Simulation summary

r2SCAN+rVV10 gives a neutral Ni vacancy defect (v<sub>Ni</sub>) (site 1 of 2) in Ti-Ni-Al compound Ti<sub>6</sub>Ni<sub>7</sub>Al<sub>16</sub> (Fm-3m, #225) (29-atom cell, from the pure elements) (remark: doubtful: it includes the strain energy of another functional's geometry) a formation energy of 1.9 eV.